Simulation summary

At the r2SCAN level, tetragonal Be1 Ru3 Si2 [I4/mmm, No. 139] shows a net magnetic moment μ of 0.00 μB per atom.

At the PBE level, rhombohedral Cr2 O3 [R-3c, No. 167] shows a rigidity modulus of 99.5 GPa and an elastic modulus of 257 GPa. Experimentally, Cr2 O3 (R-3c) has a shear modulus of 123.2 GPa (eskolaite, single crystal, 298 K, isotropic average) and a Young's modulus of 276 GPa (probably elevated).